First-principles data

When neutral interstitial bismuth in rhombohedral AsBiLi₂O₆ (#146) (40 atoms per supercell, pure elements as reference) is calculated with PBE, the defect formation enthalpy ΔHf is -0.70 eV. We ran PBE on the neutral niobium vacancy (next to 3 C and 3 N) in hexagonal CN₂Nb₃ (#187) (24 atoms per supercell, pure elements as reference) and found that its defect formation enthalpy ΔHf is 4.05 eV.